Be-doped tetragonal (P42/nmc) Hf0.5Zr0.5O2 with Be on 3.12% of cation sites and compensating vacancies on 1.56% of O sites (film constrained in plane to the (111) net of the polar phase, biaxially strained by +2%, own lowest-energy orientation, alloy modeled by one Zr16Hf15BeO63 SQS) was studied in r2SCAN+rVV10 (remark: the tetragonal cell is distorted, and is tetragonal only on average), where its effective coordination number around O equals 3.2 and its average bond distance of O to its bonded neighbors equals 2.118 Å.

(Li, B)-codoped w-ZnO with Li on 16.7% and B on 16.7% of cation sites (fully relaxed Zn32Li8B8O48 supercell, one special quasi-random structure) was studied in r2SCAN+rVV10, where its effective coordination number around O equals 2.5 and its average bond distance of O to its bonded neighbors equals 1.658 Å.

Within r2SCAN+rVV10, Ce-doped monoclinic Hf0.5Zr0.5O2 (P21/c) with 6.25% of cation sites substituted (film constrained in plane to the (111) net of the polar phase, biaxially strained by +2%, own lowest-energy orientation, alloy modeled by one Hf15Zr15Ce2O64 SQS) is found to have an effective coordination number around O of 3.4 and an average bond distance of O to its bonded neighbors of 2.138 Å.

tetragonal (P42/nmc) Hf0.5Zr0.5O2 with Sc on 6.25% of the cation sites and compensating vacancies on 1.56% of the O sites (clamped to the polar phase's (111) plane at -3% biaxial strain, in its own lowest orientation, one quasi-random Hf15Zr15Sc2O63 cell) was studied in r2SCAN+rVV10 (remark: the tetragonal cell is distorted, and is tetragonal only on average), where its effective coordination number around O equals 3.3 and its average bond distance of O to its bonded neighbors equals 2.127 Å.

Within r2SCAN+rVV10, Si-doped monoclinic Hf0.5Zr0.5O2 (P21/c) with 6.25% of cation sites substituted (film constrained in plane to the (111) net of the polar phase, biaxially strained by -3%, own lowest-energy orientation, alloy modeled by one Hf15Zr15Si2O64 SQS) (remark: the monoclinic phase is strongly distorted) is found to have an effective coordination number around O of 3.0 and an average bond distance of O to its bonded neighbors of 2.068 Å.

Within r2SCAN+rVV10, Gd–Sc co-doped polar o-phase HfO2 (Pca2_1) with Gd on 6.25% and Sc on 6.25% of cation sites, compensated by vacancies on 3.12% of O sites (fully relaxed Hf28Gd2Sc2O62 supercell, one special quasi-random structure) is found to have an effective coordination number around O of 3.4 and an average bond distance of O to its bonded neighbors of 2.131 Å.

Within r2SCAN+rVV10, Hf0.5Zr0.5O2 in the orthorhombic Pbcn structure with 3.12% Cd on the cation sublattice and 1.56% charge-compensating vacancies on the O sublattice (fully relaxed Zr16Hf15CdO63 supercell, one special quasi-random structure) is found to have an effective coordination number around O of 2.9 and an average bond distance of O to its bonded neighbors of 2.088 Å.

Within r2SCAN+rVV10, monoclinic (P21/c) Hf0.5Zr0.5O2 with Y on 6.25% of the cation sites and compensating vacancies on 1.56% of the O sites (clamped to the polar phase's (111) plane at +3% biaxial strain, in its own lowest orientation, one quasi-random Hf15Zr15Y2O63 cell) is found to have an effective coordination number around O of 3.4 and an average bond distance of O to its bonded neighbors of 2.135 Å.

La-substituted m-phase Hf0.5Zr0.5O2 (P21/c) with a La cation fraction of 12.5% and a compensating O-vacancy fraction of 3.12% (fully relaxed Hf14Zr14La4O62 supercell, one special quasi-random structure) was studied in r2SCAN+rVV10, where its effective coordination number around O equals 3.3 and its average bond distance of O to its bonded neighbors equals 2.145 Å.

Within r2SCAN+rVV10, tetragonal (P42/nmc) HfO2 with Al on 6.25% of the cation sites and V on 6.25% of the cation sites (stress-free, one quasi-random Hf28Al2V2O64 cell) (remark: the tetragonal cell is distorted, and is tetragonal only on average) is found to have an effective coordination number around O of 2.9 and an average bond distance of O to its bonded neighbors of 2.058 Å.

Within r2SCAN+rVV10, monoclinic (P21/c) Hf0.5Zr0.5O2 with Yb on 18.8% of the cation sites and compensating vacancies on 4.69% of the O sites (stress-free, one quasi-random Hf13Zr13Yb6O61 cell) (remark: the monoclinic phase is strongly distorted) is found to have an effective coordination number around O of 3.4 and an average bond distance of O to its bonded neighbors of 2.141 Å.

Within r2SCAN+rVV10, antipolar o-Hf0.5Zr0.5O2 (Pbca) with 3.12% Ca cation substitution compensated by 1.56% vacancies on the O sublattice (film constrained in plane to the (111) net of the polar phase, biaxially strained by -1%, own lowest-energy orientation, alloy modeled by one Zr16Hf15CaO63 SQS) is found to have an effective coordination number around O of 3.4 and an average bond distance of O to its bonded neighbors of 2.134 Å.

antipolar Pbca-Hf0.25Zr0.75O2 with 6.25% of the host cations replaced by germanium (fully relaxed Zr23Hf7Ge2O64 supercell, one special quasi-random structure) was studied in r2SCAN+rVV10, where its effective coordination number around O equals 3.4 and its average bond distance of O to its bonded neighbors equals 2.124 Å.

Within r2SCAN+rVV10, Hf0.5Zr0.5O2, tetragonal, S.G. P42/nmc, 12.5% of cation sites occupied by Ti (film constrained in plane to the (001) net of the polar phase, biaxially strained by 0%, own lowest-energy orientation, alloy modeled by one Hf14Zr14Ti4O64 SQS) (remark: the tetragonal cell is distorted, and is tetragonal only on average) is found to have an effective coordination number around O of 3.1 and an average bond distance of O to its bonded neighbors of 2.092 Å.

Mg-doped tetragonal (P42/nmc) Hf0.5Zr0.5O2 with Mg on 3.12% of cation sites and compensating vacancies on 1.56% of O sites (film constrained in plane to the (111) net of the polar phase, biaxially strained by +1%, own lowest-energy orientation, alloy modeled by one Zr16Hf15MgO63 SQS) was studied in r2SCAN+rVV10 (remark: the tetragonal cell is distorted, and is tetragonal only on average), where its effective coordination number around O equals 3.3 and its average bond distance of O to its bonded neighbors equals 2.138 Å.

Within r2SCAN+rVV10, monoclinic (P21/c) HfO2 with Gd on 3.12% of the cation sites, Sc on 3.12% of the cation sites and compensating vacancies on 1.56% of the O sites (stress-free, one quasi-random Hf30GdScO63 cell) is found to have an effective coordination number around O of 3.4 and an average bond distance of O to its bonded neighbors of 2.128 Å.

Within r2SCAN+rVV10, Ti-substituted Pca2₁ Hf0.5Zr0.5O2, 6.25% of cation sites ((111) epitaxial film, +2% biaxial strain, alloy modeled by one Hf15Zr15Ti2O64 SQS) is found to have an effective coordination number around O of 3.3 and an average bond distance of O to its bonded neighbors of 2.129 Å.

antipolar orthorhombic (Pbca) HfO2 with Al on 3.12% of the cation sites, Gd on 3.12% of the cation sites and compensating vacancies on 1.56% of the O sites (stress-free, one quasi-random Hf30AlGdO63 cell) was studied in r2SCAN+rVV10, where its effective coordination number around O equals 3.4 and its average bond distance of O to its bonded neighbors equals 2.122 Å.

Within r2SCAN+rVV10, antipolar o-Hf0.5Zr0.5O2 (Pbca) with 18.8% Sm cation substitution compensated by 4.69% vacancies on the O sublattice (fully relaxed Hf13Zr13Sm6O61 supercell, one special quasi-random structure) (remark: the antipolar phase is strongly distorted) is found to have an effective coordination number around O of 3.4 and an average bond distance of O to its bonded neighbors of 2.160 Å.

ZrO2:Y,Ce (P21/c monoclinic), Y on 6.25% and Ce on 3.12% of cation sites, compensating vacancies on 1.56% of O sites (fully relaxed Zr29Y2CeO63 supercell, one special quasi-random structure) was studied in r2SCAN+rVV10, where its effective coordination number around O equals 3.4 and its average bond distance of O to its bonded neighbors equals 2.150 Å.

Within r2SCAN+rVV10, polar o-ZrO2 co-doped on the cation sublattice with Y (6.25%) and Ta (6.25%) ((001) epitaxial film, 0% biaxial strain, alloy modeled by one Zr28Y2Ta2O64 SQS) is found to have an effective coordination number around O of 3.4 and an average bond distance of O to its bonded neighbors of 2.141 Å.

Within r2SCAN+rVV10, (Lu,Nb)-codoped HfO2 in the non-polar Pbcn phase, with Lu on 3.12% and Nb on 3.12% of cation sites (fully relaxed Hf30LuNbO64 supercell, one special quasi-random structure) is found to have an effective coordination number around O of 2.9 and an average bond distance of O to its bonded neighbors of 2.079 Å.

C-doped monoclinic Hf0.5Zr0.5O2 (P21/c) with 6.25% of cation sites substituted (fully relaxed Hf15Zr15C2O64 supercell, one special quasi-random structure) was studied in r2SCAN+rVV10, where its effective coordination number around O equals 3.1 and its average bond distance of O to its bonded neighbors equals 2.048 Å.

Within r2SCAN+rVV10, Gd–Sc co-doped polar o-phase ZrO2 (Pca2_1) with Gd on 6.25% and Sc on 6.25% of cation sites, compensated by vacancies on 3.12% of O sites (fully relaxed Zr28Gd2Sc2O62 supercell, one special quasi-random structure) (remark: a more distorted form of the stress-free polar phase is lower) is found to have an effective coordination number around O of 3.4 and an average bond distance of O to its bonded neighbors of 2.145 Å.

Li-doped wurtzite Zn0.67Mg0.33O with 4.17% cation substitution and compensating O vacancies on 2.08% of O sites (fully relaxed Zn30Mg16Li2O47 supercell, one special quasi-random structure) was studied in r2SCAN+rVV10, where its effective coordination number around O equals 4.0 and its average bond distance of O to its bonded neighbors equals 1.963 Å.

tetragonal (P42/nmc) ZrO2 with Y on 12.5% of the cation sites, Ge on 6.25% of the cation sites and compensating vacancies on 3.12% of the O sites (stress-free, one quasi-random Zr26Y4Ge2O62 cell) was studied in r2SCAN+rVV10, where its effective coordination number around O equals 3.2 and its average bond distance of O to its bonded neighbors equals 2.123 Å.

Hf0.5Zr0.5O2, tetragonal, S.G. P42/nmc, 6.25% of cation sites occupied by Ce (fully relaxed Hf15Zr15Ce2O64 supercell, one special quasi-random structure) was studied in r2SCAN+rVV10, where its effective coordination number around O equals 3.3 and its average bond distance of O to its bonded neighbors equals 2.158 Å.

Within r2SCAN+rVV10, Ga-substituted m-phase Hf0.5Zr0.5O2 (P21/c) with a Ga cation fraction of 12.5% and a compensating O-vacancy fraction of 3.12% (fully relaxed Hf14Zr14Ga4O62 supercell, one special quasi-random structure) is found to have an effective coordination number around O of 3.3 and an average bond distance of O to its bonded neighbors of 2.102 Å.

Within r2SCAN+rVV10, Ga–Sc co-doped polar o-phase ZrO2 (Pca2_1) with Ga on 6.25% and Sc on 6.25% of cation sites, compensated by vacancies on 3.12% of O sites (fully relaxed Zr28Ga2Sc2O62 supercell, one special quasi-random structure) (remark: the polar phase is strongly distorted) is found to have an effective coordination number around O of 3.3 and an average bond distance of O to its bonded neighbors of 2.119 Å.

Within r2SCAN+rVV10, Sr-substituted m-phase Hf0.5Zr0.5O2 (P21/c) with a Sr cation fraction of 3.12% and a compensating O-vacancy fraction of 1.56% (fully relaxed Zr16Hf15SrO63 supercell, one special quasi-random structure) is found to have an effective coordination number around O of 3.4 and an average bond distance of O to its bonded neighbors of 2.135 Å.

Within r2SCAN+rVV10, 6.25 cat.% La-doped tetragonal Hf0.5Zr0.5O2 (P42/nmc) with 1.56% compensating plus 1.56% uncompensated vacancies on the O sites (fully relaxed Hf15Zr15La2O62 supercell, one special quasi-random structure) (remark: the tetragonal cell is distorted, and is tetragonal only on average) is found to have an effective coordination number around O of 3.3 and an average bond distance of O to its bonded neighbors of 2.151 Å.

Sr-doped tetragonal (P42/nmc) Hf0.5Zr0.5O2 with Sr on 6.25% of cation sites and compensating vacancies on 3.12% of O sites (film constrained in plane to the (001) net of the polar phase, biaxially strained by -2%, own lowest-energy orientation, alloy modeled by one Hf15Zr15Sr2O62 SQS) was studied in r2SCAN+rVV10 (remark: the tetragonal cell is distorted, and is tetragonal only on average), where its effective coordination number around O equals 3.4 and its average bond distance of O to its bonded neighbors equals 2.138 Å.